[r²SCAN+rVV10] Ba2Zn3As2O2 (space group I4/mmm): net moment = 0.00 μB/atom
[DFT (r2SCAN)] rhombohedral DyRh3PdPb (space group R3m) (remark: 4f moments left out): net moment = 0.00 μB/atom
[DFT-PBE] orthorhombic CsTaB2O6 (space group Pmn2_1): calculated least direct gap = 3.73 eV
[DFT-PBE] tetragonal BaZrN2 (space group P4/nmm): volume = 18.4 Å³/atom
[DFT (r2SCAN)] cubic MgZrIr2 (space group Fm-3m): energy of formation = -0.84 eV/atom
[r²SCAN+U] tetragonal Fe2W2O9 (space group I4/m): energy of formation = -1.91 eV/atom
[DFT (r2SCAN)] CeFe8Co4 (space group I4/mmm): volume = 13.0 Å³/atom
[DFT (r2SCAN)] LiLaAu4O8 (space group Pmm2): energy of formation = -0.99 eV/atom
[DFT (r2SCAN)] In3GaS4 (space group R3m): volume = 26.2 Å³/atom
[r²SCAN+D4] LuBiO2Se (space group P21/m): energy of formation = -2.22 eV/atom
[DFT-PBE] orthorhombic CsAlCr2Se4 (space group F222): energy of formation = -0.70 eV/atom
[DFT (r2SCAN)] rhombohedral KNi2Sn5As3 (space group R3m): volume = 23.9 Å³/atom
[r²SCAN+rVV10] tetragonal PbHgO (space group P4/nmm): density = 10.32 g/cm³, cohesive energy = 3.05 eV/atom, states at Fermi level = 0.047 per eV per atom
[DFT (r2SCAN)] cubic Rb2MnBr6 (space group Fm-3m): energy of formation = -1.39 eV/atom
[DFT-PBE] zincblende CoO: net moment = 0.00 μB/atom
[DFT (r2SCAN)] orthorhombic RbPdAuCl4 (space group Pnma): volume = 30.5 Å³/atom